DFT results

gaseous ScCl2Br, name: bromodichloroscandium by ωB97M-V//ωB97X-D3(BJ) -> Sc 3d share of the extra electron's orbital in the relaxed anion 59 %, Sc 4s share of the extra electron's orbital in the relaxed anion 23 %, share of the extra electron's orbital in the relaxed anion that lies outside the free atoms' occupied shells 18 %, root-mean-square radius of the extra electron's orbital in the relaxed anion 1.5 Å
gaseous Zr(OMe)4(CO), name: carbonyltetramethoxozirconium by ωB97X-D3(BJ) -> shortest Zr-O distance (center to ligand) 1.927 Å, longest Zr-O distance (center to ligand) 1.938 Å, Zr-C distance (center to ligand) 2.970 Å, smallest C-Zr-O angle 67 degrees, largest C-Zr-O angle 174 degrees, smallest O-Zr-O angle 106 degrees
monoclinic hafnium oxide (P21/c), cobalt at an interstitial site, charge +2, spin 1/2, about Ci symmetry, nucleus: O with 4 Hf at 2.16 to 2.27 Å, 2.61 Å from the atom with the most spin, mean of 2 alike by DFT-HSE06 -> net p spin on the atom (in its PAW sphere) 0.019 electrons
amorphous InGaZnO4 of low density (5.24 g/cm³), O atom (bonded to 1 In and 2 Zn at 1.88 to 2.03 Å), defect-free, quenched sample 7 by HSE06 on r²SCAN geometries (remark: such values missed their lab check; a learned potential made the glass) -> quadrupole coupling C_Q of ¹⁷O 5.47 MHz